Q: What does DFT (r2SCAN) give for triclinic Ag4Cu4Al8OTe15 (012) (P1)?
A: The surface energy per unit area is 0.32 J m⁻².

Q: What does r²SCAN+rVV10 with independent particles and HSE06's gap, where absorption reaches 1 per μm give for tetragonal BaHfN2 (P4/nmm) (gap: HSE06, wavelength: 589, thickness: 500) (remark: by direct transitions alone, 0.05 eV above the indirect gap)?
A: The optical absorption edge taken at α = 1 μm⁻¹ is 2.29 eV.